DFT results

crystal & space group & theory & reflectivity for light of wavelength 450 nm [%] & reflectivity for light of wavelength 550 nm [%] & reflectivity for light of wavelength 633 nm [%] & reflectivity for light of wavelength 650 nm [%] \\
\hline
Mg$_3$Pd$_3$In & R$\bar{3}$m, no. 166 & r2SCAN & 39 & 74 & 81 & 82 \\
Ca3Cu4Si4 & Immm & r2SCAN & 42 & 38 & 36 & 36 \\
ZnIn4Ga3 & C2/m & r2SCAN & 89 & 88 & 86 & 86 \\
CaAu$_3$Ge & P4/nmm, no. 129 & r2SCAN & 53 & 62 & 68 & 68 \\
SrPdIn$_2$Ge & I4mm, no. 107 & r2SCAN & 60 & 63 & 55 & 54 \\
Hf$_3$Pt$_2$CuZn$_3$ & P$\bar{6}$2m, no. 189 & r2SCAN & 54 & 56 & 59 & 59 \\
Ba$_{12}$Ga$_3$O$_4$ & Im$\bar{3}$, no. 204 & r2SCAN+rVV10 & 42 & 39 & 39 & 40 \\
In$_2$Ga$_9$Sn & P4/mmm, no. 123 & r2SCAN & 91 & 91 & 90 & 90 \\
Ba$_2$RhCu & P6$_3$/mmc, no. 194 & r2SCAN+rVV10 & 46 & 45 & 40 & 41 \\
SrPd$_5$Si$_2$ & Immm, no. 71 & r2SCAN & 52 & 56 & 57 & 57 \\
YScRhCu & F$\bar{4}$3m, no. 216 & r2SCAN & 36 & 43 & 44 & 45 \\
Ni5Ga2Al & I4/mmm & r2SCAN & 43 & 57 & 62 & 62 \\
Ca$_4$Ag$_3$Au & P4/mmm, no. 123 & r2SCAN & 50 & 61 & 67 & 65 \\
SrNi2P2 & I4/mmm & r2SCAN & 30 & 39 & 52 & 55 \\
CaLaAg$_4$ & F$\bar{4}$3m, no. 216 & r2SCAN & 39 & 65 & 66 & 67 \\
Sr$_2$Ca$_3$Si$_7$ & P$\bar{6}$2m, no. 189 & r2SCAN & 42 & 36 & 35 & 35 \\
Ta$_5$Al$_3$ & C2/m, no. 12 & r2SCAN & 52 & 53 & 53 & 53 \\
Ba2MgAg6Al & R-3m & r2SCAN & 51 & 68 & 74 & 73 \\
La$_2$BC$_2$ & C2/m, no. 12 & r2SCAN & 23 & 21 & 22 & 22 \\
Ba2IrNSe & P4/mmm & r2SCAN+rVV10 & 26 & 40 & 41 & 42 \\
LaCoSi$_3$ & I4mm, no. 107 & r2SCAN & 52 & 54 & 55 & 56 \\
Ca$_3$Bi$_2$O & Cmcm, no. 63 & r2SCAN+rVV10 & 25 & 43 & 42 & 43 \\
Ca2InSi & P21/m & r2SCAN & 44 & 45 & 45 & 44 \\
Ti$_2$P & P$\bar{6}$2m, no. 189 & r2SCAN & 43 & 59 & 63 & 64 \\